Simulation summary

When a Cl atom (bonded to Ir of the surface) of reacted PCl3 (split into Cl2P (on Ir and O) and Cl (on Ir)) on 0.25 ML O(fcc)/Ir(111)-(2×2) (areal coverage of 0.98 per square nanometer) is calculated with r2SCAN ΔSCF on r2SCAN+rVV10 geometries (remark: its lab check passed, but had no case like this; other products may be lower), the Cl 2p3/2 binding energy (referenced to the Fermi level, calibrated to one measured line) is 196.87 eV.
We ran PBE0-D3(BJ)//ωB97X-D3(BJ) on the gas-phase DEA reaction RuFCl$_2$ + e⁻ → RuFCl + Cl⁻ (remark: not checked against measurements) and found that its thermochemical onset at 0 K is -1.06 eV.
When a shorted capacitor of tetragonal (P4mm) BaTiO3 (001) between Ni-ended NiAl(001) electrodes (17 cation planes thick, ending in TiO2, CsCl-type NiAl strained to fit the film, abrupt single-domain model, at the interface that the polarization points away from) is calculated with r2SCAN+rVV10 (remark: not checked against measurements), the number of contacts per unit area between film O and electrode Ni atoms is 12.7 per nm², the closest O(film)···Ni(electrode) contact is 1.90 Å, the average O–Ni contact length (O in the film, Ni in the electrode) is 1.90 Å, the number of contacts per unit area between film Ti and electrode Ni atoms is 25.4 per nm², the closest Ti(film)···Ni(electrode) contact is 2.82 Å and the average Ti–Ni contact length (Ti in the film, Ni in the electrode) is 2.82 Å.
We ran r2SCAN+rVV10 on the band of the antisymmetric deformation of CH3 bonded to Si (2 modes per cell) at the reacting site after the step SiH3CH3(g) → SiH2CH3* + H* (at two bonded surface atoms (bare Si and bare Si)) on otherwise H-covered Si(110) (1.3 nm² cell) (remark: the product may have lower forms) and found that its intensity-weighted band center in the harmonic approximation is 1441 cm-1 and its harmonic frequency of the deuterated isotopologue (D replacing H) is 1041 cm-1.
When bis(tert-butylimido)bis(dimethylamido)molybdenum adsorbed on a full inhibitor layer of ethanol (bound by EtOH → C2H5O* + ½ H2; 5.9 per nm²) on Mo(110) (clean surface) (1.54 nm² surface unit cell) is calculated with r2SCAN+rVV10 (remark: not checked against measurements), the E$_{ads}$ of the molecule (negative = bound) is -0.77 eV.
We ran DLPNO-CCSD(T)/CBS//B3LYP-D4 plus ωB97M-V/SMD solvation on HF$_2$⁻-induced splitting of GeH$_2$(SiH$_3$)-OH (SiGe model cluster) at its Ge–O bond under aqueous conditions (with 3 extra explicit water molecules and 1 M etchant, via an associative route) (remark: this method missed its lab check; no saddle was found, so a constrained structure stands in for it) and found that its ΔG‡(TS1) vs. separated reactants (Ge–F formation, 25 °C) is 47.2 kJ/mol and its TS3 free energy vs. free reactants (Ge-O bond rupture, 25 °C) is 29.4 kJ/mol.
We ran r2SCAN+rVV10//rev-vdW-DF2 on the elementary step NH$_3$* + * → NH$_2$* + H* on Ru(10$\bar{1}$5) (remark: not checked against measurements) and found that its reaction energy E$_{rxn}$, non-interacting separate adsorbates is -0.64 eV.
We ran r2SCAN ΔSCF on a Ti atom (bonded to 1 O at 1.89 Å and 5 N at 2.05 to 2.16 Å; bonded to the added O; in the electrode's outer plane) at interstitial O (1.7 Å into the amorphous HfO2 from the electrode's outer plane) in a stack of amorphous HfO$_2$ sandwiched between TiN(001) electrodes (remark: atoms' shifts narrowly missed their lab check; one small model of the interface; the stack has a lower, rebuilt form; includes a wider rearrangement of the stack; atoms move off their sites) and found that its Ti 2p3/2 binding energy relative to the Fermi level, calibrated to one measured line is 455.34 eV and its Ti 2p XPS peak shift on the binding-energy scale, measured from the mean position inside the defect-free electrode is 0.16 eV.
When an H atom (neighbours Ga at 1.61 Å (which has 3 O), Zn at 1.86 Å (3 O); nearest O at 2.63 and 2.66 Å) at an O vacancy holding one H (charge 0; as H on metal; the missing O was bonded to 2 Ga and 2 Zn; nearest metals Ga at 1.8 Å, Ga at 1.8 Å, Zn at 2.3 Å, Zn at 2.3 Å and Zn at 3.5 Å) in amorphous Ga-Zn-O with Ga:Zn = 1:1 is calculated with LAK on r2SCAN geometries (remark: not checked against measurements; a learned potential made the glass; this form is never the stable one in HSE06), the isotropic hyperfine coupling a$_{iso}$(¹H) is 82.1 MHz, the principal value of A(¹H) with the smallest magnitude is 77.7 MHz, the intermediate-magnitude principal value of the ¹H hyperfine tensor is 78.9 MHz and the ¹H hyperfine interaction along the principal axis of strongest coupling is 89.8 MHz.
We ran r2SCAN+rVV10 on polar orthorhombic (Pca21) ZrO2 with Y on 6.25% of the cation sites and Ta on 6.25% of the cation sites ((001) film at 0% biaxial strain, one quasi-random Zr28Y2Ta2O64 cell, uniform polarization reversal through the tetragonal structure) (remark: not checked against measurements) and found that its energy difference between the reversed and initial states at fixed dopant positions is -3.7 meV per formula unit and its ½ΔP on switching, c-axis component is 52.8 μC/cm2.
When the reaction AlF3* → AlF2* + F* on Al-terminated RuAl(100) is calculated with rev-vdW-DF2 (remark: this method puts whole depositions too far uphill), the reaction energy E$_{rxn}$, non-interacting separate adsorbates is 0.65 eV.
We ran HSE06 on r2SCAN geometries on a Ga atom (bonded to 5 O; 2.54 Å from the defect) at interstitial H (charge +1; as a hydroxyl; nearest metals Zn at 2.5 Å, Ga at 2.5 Å, In at 2.6 Å, Zn at 2.6 Å and In at 2.9 Å) in amorphous InGaZnO$_4$ (a-InGaZnO$_4$) (remark: such values missed their lab check; a learned potential made the glass; includes a lasting rearrangement of the glass) and found that its C_Q(⁷¹Ga) is -17.9 MHz.
We ran r2SCAN-D4//PBE0-D3(BJ) on the gas-phase reaction Si(nPr)(OMe)3 → SiH(OMe)3 + propene (remark: not checked against measurements) and found that its reaction enthalpy at 298 K is 128.8 kJ/mol.
When Mo_Ti in a-TiB$_2$ (average over sites) is calculated with DFT-r2SCAN (remark: a learned potential made the glass), the Bader charge on the Mo atom is 0.68 e, the Bader volume of Mo is 14.1 Å3, the magnetic moment per Mo atom is 0.0 μ_B and the NN distance around Mo is 2.24 Å.
We ran DFT-r2SCAN on a free-standing [111] NW (diameter 1.33 nm) of rhodium aluminide (RhAl) in Pm$\bar{3}$m (54 atoms/cell, cell formula Al$_{27}$Rh$_{27}$, 300 K, I ∥ wire axis, site-projected within atomic spheres) and found that its fraction of the ballistic conductance carried by undercoordinated atoms is 76.0 %.
We ran harmonic transition-state theory on rev-vdW-DF2 on adsorbed TaH$_2$ + adsorbed H → adsorbed TaH + adsorbed H$_2$ on Si-terminated TaSi$_2$(10$\bar{1}$2) (remark: this method missed its lab check on barriers; the surface itself rearranges) and found that its log10(k$_f$/s⁻¹) at 200 °C, per site at unit coverages is 2.2, its log10(k$_f$/s⁻¹) at 300 °C, per site at unit coverages is 4.3, its log10(k$_f$/s⁻¹) at 400 °C, per site at unit coverages is 5.8 and its log₁₀(k_−1/s⁻¹), reverse step, per site with θ = 1 for each reacting adsorbate, T = 300 °C is 8.1.
We ran r2SCAN-D4//ωB97X-D3(BJ) on the gas-phase ion-pair formation e⁻ + Ru(PhEt)(C4H6) → Ru(C4H6)⁻ + PhEt⁺ + e⁻ (PhEt: ethylbenzene, ligand: butadiene) (remark: not checked against measurements) and found that its thermochemical onset at 0 K is 11.14 eV.
When the gas-phase dissociation Pd(CO)⁺ → Pd⁺ + CO is calculated with ωB97M-V//ωB97X-D3(BJ) (remark: not checked against measurements), the E$_{diss}$ at 0 K is 1.46 eV.
We ran HSE06 ΔSCF on the mean line of the regular Si atoms inside the amorphous SiO2 in a stack of relaxed Si$_{0.75}$Ge$_{0.25}$(001) capped with SiO$_2$ (remark: one small model of the interface; the alloy is an ordered stand-in; the frozen core made Si's shifts 12% too large in test molecules; includes this model's interface dipole) and found that its ΔBE(Si 2p) vs. the Si$_{0.75}$Ge$_{0.25}$ interior mean is 4.23 eV.
We ran HISS on a Si dangling bond (backed by three Si, a model of the Pb1 centre) with P in place of the Si near the interface of Si(001) surface covered with Si$_4$O$_5$N$_2$ (z = 1.1 Å into Si, with z = 0 at interface 2) (remark: one site in one model; one charge is only metastable; the same calculation in HSE06 missed its lab check) and found that its +2/+1 CTL with respect to the VBM of Si is -0.50 eV, its +2/0 CTL with respect to the VBM of Si is -0.68 eV and its +1/0 CTL with respect to the VBM of Si is -0.86 eV.
When the Zr$_{Ga}$ defect in beta-gallium sesquioxide (octahedral Ga site, +1 charge state, free-carrier scattering neglected, directionally averaged) is calculated with HSE06 (partly with r2SCAN force constants) + T-matrix and Boltzmann transport (remark: the same calculation in r2SCAN missed its lab check on dopants that give free carriers; the defect's scattering is probably a little low), the defect density required to reduce the lattice thermal conductivity by 10% at 300 K is 9.4e+19 cm^-3.
When Zn on In's site next to a vacancy of O in bixbyite In2O3 in Ia-3 (charge +1, on the In site with 6 O at 2.13 to 2.23 Å, atom: In with 5 O at 2.09 to 2.15 Å, 2.4 Å from the defect) is calculated with HSE06 ΔSCF on r2SCAN geometries (remark: such values missed their lab check, which had only other elements), the In 3d core-level shift relative to the same site in the perfect crystal is 0.88 eV and the In 3d core-level shift with respect to the site-averaged pristine bulk value is 0.83 eV.
When the gas-phase protolysis GaF3 + HCl → GaClF2 + HF is calculated with transition-state theory with Eckart tunneling on ωB97M-V//ωB97X-D3(BJ) (remark: this method missed its lab check on rates; overstated, as the saddle lies below the reactants), the high-pressure-limit log₁₀(reaction efficiency per collision) at 100 °C is -0.1, the high-pressure-limit log₁₀(reaction efficiency per collision) at 200 °C is -0.4, the high-pressure-limit log₁₀(reaction efficiency per collision) at 300 °C is -0.8 and the high-pressure-limit log₁₀(reaction efficiency per collision) at 400 °C is -1.2.
When C5H6(a) → C5H5(a) + H(a) on CoSi$_2$(110) (Co/Si-terminated) is calculated with RPBE//rev-vdW-DF2 (remark: not checked against measurements), the reaction energy E$_{rxn}$, non-interacting separate adsorbates is 0.32 eV.
We ran DFT-r2SCAN on an O atom (bonded to 2 In and 2 Zn; 3.92 Å from the defect) at interstitial H (charge +1; as a hydroxyl; nearest metals In at 2.5 Å, In at 2.6 Å, In at 2.9 Å, In at 3.2 Å and Zn at 3.2 Å) in amorphous In-Zn oxide (In:Zn = 1:1) (remark: not checked against measurements; a learned potential made the glass; includes a lasting rearrangement of the glass; without the cell's charged background, about 0.2 eV higher per unit of positive charge; with the core hole its sign may differ) and found that its ΔE$_B$(O 1s, initial state) with respect to the pristine-film O average is -0.13 eV and its initial-state O 1s core-level binding energy shift relative to the same atom in the defect-free structure is -0.04 eV.
When the second transition state in the aqueous cleavage of the Si-N bond of SiH-NH at a corner of the cage Si4(NH)6, whose other corners bear H (a cluster model of silicon nitride) by HF with H3O⁺ (3 further explicit waters, etchant at 1 mol/L, its parts already together, associative path; at this point: Si-N breaks) is calculated with ωB97M-V/SMD//B3LYP-D4, the Wiberg bond index of the Si–N bond to the leaving group is 0.20, the IAO charge on the central Si atom is 1.58 e and the charge of the departing N atom in the intrinsic atomic orbital basis is -0.99 e.
We ran HSE06 ΔSCF on r2SCAN+rVV10 geometries on a surface Al atom (bonded to 6 O; 1.2 Å below the surface's top heavy atom; one of 7 alike) of hydroxylated α-Al$_2$O$_3$(0001) (15.3 bridging OH/nm²) (remark: its calibration, in a metal, may not carry over) and found that its Al 2p3/2 binding energy (referenced to the vacuum level, calibrated to one measured line) is 77.71 eV.
We ran LAK on r2SCAN geometries on a Ga atom (neighbours O at 1.83, 1.93 and 1.94 Å; nearest metal Ga at 2.95 Å; 1.74 Å from the defect) with the most spin in its sphere at an O vacancy (charge +1; the missing O was bonded to 3 Ga; nearest metals Ga at 1.7 Å, Ga at 1.9 Å, Ga at 2.6 Å, Ga at 3.4 Å and Zn at 3.4 Å) in amorphous InGaZnO_x (In/Ga/Zn molar ratio 1/2/1) (remark: not checked against measurements; a learned potential made the glass; the isotropic part lacks core polarization; this form is never the stable one in HSE06) and found that its ⁶⁹Ga Fermi-contact hyperfine constant is 1150 MHz, its smallest-magnitude principal value of the ⁶⁹Ga hyperfine tensor is 1093 MHz, its ⁶⁹Ga hyperfine principal value (intermediate in magnitude) is 1095 MHz and its ⁶⁹Ga HFC tensor principal value of greatest magnitude is 1261 MHz.
When Sc-substituted wurtzite AlN (20.8% cation-site substitution) (fully relaxed, single Al$_{38}$Sc$_{10}$N$_{48}$ SQS) is calculated with r2SCAN+rVV10, the (Z*$_{11}$ + Z*$_{22}$)/2 of Al, mean, with axis 3 along c is 2.60 e, the Z*$_{33}$(Al), mean, with axis 3 along c is 2.72 e, the (Z*$_{11}$ + Z*$_{22}$)/2 of Sc, mean, with axis 3 along c is 2.98 e, the Z*$_{33}$(Sc), mean, with axis 3 along c is 3.25 e, the (Z*$_{11}$ + Z*$_{22}$)/2 of N, mean, with axis 3 along c is -2.68 e and the Z*$_{33}$(N), mean, with axis 3 along c is -2.83 e.
When a Ga atom (bonded to 5 O at 1.88 to 2.01 Å) in amorphous InGaZnO_x (In/Ga/Zn molar ratio 2/1/3) (quenched, defect-free, sample ID 1) is calculated with LAK on r2SCAN geometries (remark: such values missed their lab check; a learned potential made the glass), the C_Q(⁷¹Ga) is 22.3 MHz.
We ran DFT (LDA) on SrTiO$_3$ (perovskite, 8 f.u. cell, 1 In in place of Ti, 1 F in place of O) (lowest-energy configuration found, zero stress, space group P1, pseudocubic axes with a ≤ b ≤ c) (remark: the same calculation in r2SCAN+rVV10 missed its lab check; the cell is polar, so this may be a frozen ferroelectric's response; omits the quantum motion that keeps real SrTiO3 non-polar) and found that its soft-mode wavenumber along a is 46 cm-1, its polar soft-mode frequency ω$_{SM}$ along b is 63 cm-1, its wavenumber of the soft transverse optical phonon polarised along c is 130 cm-1, its soft-mode fraction of the ionic dielectric constant along a is 0.12, its soft-mode share of the b-axis lattice permittivity is 0.20 and its fractional soft-mode contribution to ε$_{ion}$ along c is 0.15.
We ran B2GP-PLYP-D3(BJ)//ωB97X-D3(BJ) on gaseous CH2SH (name: sulfanylmethyl radical) (remark: not checked against measurements) and found that its IE_v is 7.59 eV and its VDE (anion) is 1.20 eV.